Computed values

[r2SCAN+rVV10+SOC] ordered Hf₀.₇₅Zr₀.₂₅C (P4/mmm, #123), tantalum substituting for hafnium (site 1 of 2), 1 in 12 (remark: doubtful: it includes the strain energy of another functional's geometry): substitution energy = 0.43 eV
[DFT-r2SCAN] TlCu₂BiCl₆ (R-3, #148), tin substituting for bismuth, 1 in 4: substitution energy = 0.32 eV
[mBEEF] MgAs₂ (I4₁22, #98), beryllium substituting for magnesium, 1 in 16 (remark: doubtful: it includes the strain energy of another functional's geometry): substitution energy = 1.37 eV
[r2SCAN+SOC] Y₄CuIn (P2₁/m, #11), strontium substituting for yttrium (12-fold site), 1 in 16 (remark: doubtful: it includes the strain energy of another functional's geometry): substitution energy = 0.49 eV
[MACE-MPA-0 (machine-learned potential)] Mg₄AuSn (R-3m, #166), manganese substituting for magnesium (10-fold site), 1 in 16: substitution energy = 1.20 eV
[optB88-vdW] HfNbZn2 (P4/mmm), Ta substituting for Hf, 1 in 8 (remark: doubtful: it includes the strain energy of another functional's geometry): substitution energy = 0.39 eV
[HSE06+D3(BJ)] orthorhombic SiSe₂ (Ibam, #72), ruthenium substituting for silicon, 1 in 12: substitution energy = 2.22 eV
[DFT-PBEsol] CaCu₂GeS₄ (I-42m, #121), chlorine substituting for sulfur, 1 in 16: substitution energy = 0.48 eV
[DFT-r2SCAN] 1T-TiSe₂, tellurium substituting for titanium, 1 in 9 (remark: doubtful: it includes the strain energy of another functional's geometry): substitution energy = 4.32 eV
[DFT-HSE06] Au3Cu (Pm-3m), Hf substituting for Au, 1 in 24: substitution energy = -0.99 eV
[DFT-HSE06] MoN (P6₃/mmc, #194), hafnium substituting for molybdenum (site 1 of 2), 1 in 36 (remark: doubtful): substitution energy = -2.24 eV
[r2SCAN+rVV10+SOC] In₄Ga₂Te₃Se₃ (P3m1, #156), bismuth substituting for tellurium (site 3 of 3), 1 in 9 (remark: doubtful: it includes the strain energy of another functional's geometry): substitution energy = 1.38 eV